Simulation summary

- BaCaAg2Zn2 (P-3m1): r2SCAN meta-GGA electric field gradient Vzz at Ba -6.88 ×10²¹ V/m², EFG asymmetry parameter η at the Ba site 0.00, modulus of the barium nuclear quadrupole coupling e²Qq/h 39.2 MHz, highest-frequency Ba NQR line 19.6 MHz, electric field gradient Vzz at Ca 0.86 ×10²¹ V/m², EFG asymmetry parameter η at the Ca site 0.00
- zinc selenate (Cmcm): r2SCAN meta-GGA electric field gradient Vzz at Zn -4.76 ×10²¹ V/m², EFG asymmetry parameter η at the Zn site 0.06, modulus of the zinc nuclear quadrupole coupling e²Qq/h 14.0 MHz, highest-frequency Zn NQR line 4.21 MHz, electric field gradient Vzz at Se 1.45 ×10²¹ V/m², EFG asymmetry parameter η at the Se site 0.75